Computed values

crystal  space group  case  functional  remark  result
4H-SiC  -  interstitial W atom, total magnetic moment 0 μB for q = +4 and 1 μB for q = +3  HISS  an unsure charge correction; this method missed its lab check  transition level above valence band (+4/+3) 0.36 eV; transition level below conduction band (+4/+3) 3.32 eV
Nb  Im-3m, no. 229  interstitial C (C_i) diffusion, path: the lowest for long-range travel  DFT (PBEsol)  an unconfirmed saddle; this method missed its lab check  lowest principal value of the saddle's elastic dipole less the ground state's orientation average (positive if it expands the crystal) -5.0 eV; middle principal value of the saddle's elastic dipole less the ground state's orientation average (positive if it expands the crystal) 3.9 eV; highest principal value of the saddle's elastic dipole less the ground state's orientation average (positive if it expands the crystal) 3.9 eV
the gas-phase ligand exchange IrCl(CO)3 + Zn(C2H5)2 → Ir(C2H5)(CO)3 + Zn(C2H5)Cl  -  -  PW6B95-D3(BJ)//ωB97X-D3(BJ)  not checked against measurements  reaction enthalpy at 298 K -47.3 kJ/mol
tetragonal (P42/nmc) ZrO2 with N on 3.12% of the anion sites and compensating vacancies on 1.56% of the O sites  -  clamped to the polar phase's (111) plane at 0% biaxial strain, in its own lowest orientation, Zr32O61N2 cell  r2SCAN meta-GGA  the same calculation in r2SCAN+rVV10 missed its lab check  mean static permittivity (at fixed strain) 49.2; static permittivity normal to the film (at fixed strain, with its fourfold axis at about 55° to the film's normal) 48.7; lowest principal static permittivity (at fixed strain) 19.7; middle principal static permittivity (at fixed strain) 62.8; highest principal static permittivity (at fixed strain) 64.9